First-principles data

ωB97M-V/C-PCM//B3LYP-D4 run on Ge–Si bond breaking mediated by two HF in the SiGe model compound Ge(SiH3)(OH)2-SiH3 in water, 3 extra explicit H2O, [preassociated etchant] = 1 M, direct route, no adduct (remark: this method missed its lab check; the change with temperature is unreliable; ωB97M-V's barriers for Ge and SiGe are far above those from measured etch rates) finished: log10 of the Eyring rate constant per bond (s⁻¹) at 80 °C and 1 M preassociated etchant = -12.8
r2SCAN meta-GGA run on alpha-quartz SiO2 in P3221, S on O's site next to interstitial H, charge -1 (remark: such values missed their lab check) finished: initial-state O 1s core-level binding energy shift relative to the pristine crystal for an atom 4.5 Å from the defect center = -1.05 eV, initial-state O 1s core-level binding energy shift relative to the pristine crystal for an atom 4.7 Å from the defect center = -0.63 eV
r2SCAN meta-GGA run on amorphous In-Ga-Zn-O (In:Ga:Zn = 10:1:1), In atom (bonded to 5 O; 3.37 Å from the defect) at an O vacancy (charge +2; the missing O was bonded to 4 In; nearest metals In at 2.3 Å, In at 2.4 Å, In at 2.4 Å, In at 2.8 Å and In at 3.4 Å) (remark: not checked against measurements; a learned potential made the glass; without the cell's charged background, about 0.2 eV higher per unit of positive charge; with the core hole its sign may differ) finished: initial-state In 1s core-level shift (CLS) from the mean In binding energy in the defect-free film = 0.22 eV, initial-state In 1s core-level shift (CLS) from the same atom's binding energy in the pristine structure = -0.09 eV
DD-PBE0 run on single O2 molecule in an interstitial position in amorphous 1:2 In-Ga oxide, next to a void, where at charge 0 it settles as molecular O2 in the triplet state, both O atoms lacking bonds to metal cations (remark: a learned potential made the glass; not checked against measurements, and a related check on crystals missed; one site in one model; includes a lasting rearrangement of the glass) finished: (0/2-) thermodynamic transition level below the conduction band edge = 0.86 eV, (-/2-) thermodynamic transition level below the conduction band edge = 0.77 eV
RPBE//rev-vdW-DF2 run on (100) zirconium disilicide surface in Cmcm, axes: 3.7 × 14.8 × 3.7 Å (remark: not checked against measurements) finished: work function φ = 4.2 eV [experiment: ZrSi2 (Cmcm): work function 4.1 eV]
r²SCAN-D4//ωB97X-D3(BJ) run on gaseous RuI(CO)⁻, triplet, anion of: carbonyliodoruthenium (remark: the singlet is spin-contaminated, so the true gap is probably about twice this) finished: singlet–triplet splitting ΔE_ST (singlet minus triplet, no ZPE) = 0.37 eV
PBEsol on HSE06 geometries run on monoclinic zirconium oxide in P2_1/c, nitrogen–vacancy complex (N_O–V_O), charge 0, spin 1/2, on the O site with 4 Zr at a mean 2.21 Å and the O site with 3 Zr at a mean 2.09 Å, about C1 symmetry, nucleus: Zr with 5 O at 2.06 to 2.29 Å and 1 N at 2.09 Å, 3.48 Å from the atom with the most spin (remark: hardly checked against measurements for such a metal; much of the isotropic part may be the PAW potential's error; the isotropic part is numerically unsure by about 3 MHz; the orbital term is left out, and may be large; the isotropic part lacks core polarization) finished: ⁹¹Zr isotropic hyperfine coupling constant = -17.9 MHz
ωB97X-D3(BJ) run on gaseous TiCl(NH2)2, name: diamidochlorotitanium finished: Ti partial atomic charge (Hirshfeld) = 0.52 e, Cl partial atomic charge (Hirshfeld) = -0.24 e, sum of Hirshfeld atomic charges within each amido ligand = -0.14 e, Ti Hirshfeld spin population = 0.99, Cl Hirshfeld spin population = 0.01, Hirshfeld spin population per amido ligand = 0.00
RPBE//rev-vdW-DF2 run on SiH2F(ads) → SiH2(ads) + F(ads) on Si-terminated NiSi2(111) (remark: not checked against measurements) finished: reaction energy relative to isolated adsorbed species, without coadsorbate interactions = -0.04 eV
r²SCAN+rVV10 run on wz-AlN:Mg,Ge with 16.7% Mg and 16.7% Ge as percentages of all cation sites, 0 GPa, Al32Mg8Ge8N48 quasirandom supercell, single configuration finished: effective CN of N = 3.8, mean bond length at N sites = 1.902 Å
transition-state theory on optB88-vdW//r²SCAN+rVV10 run on bare Mo(110), reaction MoO2Cl2 → MoO2Cl* + Cl* at a full inhibitor layer of hexanethiol (bound by HexSH → C6H13* + S* + ½ H2; 2.6 per nm²), 1.54 nm² cell, gas at 10 Pa (remark: not checked against measurements; a higher saddle may lie on the way; from a constrained structure, not a true saddle; the inhibitors move aside, over an unknown barrier; the product can fall back, so it assumes a further step that takes 1 s; with estimated vibrations) finished: log10(net TOF / s⁻¹) at 250 °C, without competing reactions = 0.8, log10(net TOF / s⁻¹) at 400 °C, without competing reactions = 0.6, log10(net TOF / s⁻¹) at 550 °C, without competing reactions = -0.4
r²SCAN+rVV10 run on tetragonal (P42/nmc) ZrO2 with La on 12.5% of the cation sites and compensating vacancies on 3.12% of the O sites, clamped to the polar phase's (001) plane at -2% biaxial strain, in its own lowest orientation, one quasi-random Zr28La4O62 cell (remark: not checked against measurements; the tetragonal cell is distorted, and is tetragonal only on average) finished: pseudocubic lattice parameter, shortest axis = 5.037 Å, intermediate axis length of the pseudocubic unit cell = 5.169 Å, largest pseudocubic lattice parameter = 5.262 Å
ωB97M(2)//PBE0-D3(BJ) run on gas-phase reaction Ir(hfac)(cod) + NH3 → Ir(NH2)(cod) + Hhfac, cod: 1,5-cyclooctadiene, hfac: hexafluoroacetylacetonato (remark: not checked against measurements; a species has a lower, rearranged form) finished: 298 K reaction enthalpy = 208.0 kJ mol⁻¹
rev-vdW-DF2 run on elementary step CH2C(C)C(CH2)CH2* + * → CH2CCH2* + CH2CC* on Al-terminated RuAl(100) finished: C–C distance at the transition state (breaking bond) = 2.17 Å, TS imaginary mode frequency with a frozen slab (absolute value) = 272 1/cm, net atomic Bader charges summed over the adsorbate in the transition state = -2.98 e, ZPE difference between transition state and initial state = -0.12 eV
DFT-LDA run on cubic zinc-blende AlN with 25% of the cations substituted by Ca and 25% by Zr, 0 GPa, Al24Ca12Zr12N48 quasirandom supercell, single configuration (remark: not checked against measurements) finished: E − E_wz = 144.1 meV per formula unit
transition-state theory on HSE06-D3(BJ)//r²SCAN+rVV10 with a ωB97M-V cluster correction run on Ge(100)-(2×1), with one H on each dimer atom, reaction Ge-H* + MoO2Cl2 → Ge-Cl* + MoHO2Cl (ligand's swap with surface hydrogen), 1.28 nm² cell (remark: not checked against measurements; the products lie above the transition state) finished: log10 of the reaction rate per free site in s⁻¹ from the gas at 1 Torr and 100 °C = -4.1, log10 of the reaction rate per free site in s⁻¹ from the gas at 1 Torr and 200 °C = -3.1, log10 of the reaction rate per free site in s⁻¹ from the gas at 1 Torr and 300 °C = -2.4, log10 of the reaction rate per free site in s⁻¹ from the gas at 1 Torr and 400 °C = -1.9, log10 of the rate coefficient in s⁻¹ for crossing the barrier out of the adsorbed state at 100 °C = -0.1, log10 of the rate coefficient in s⁻¹ for crossing the barrier out of the adsorbed state at 200 °C = 2.5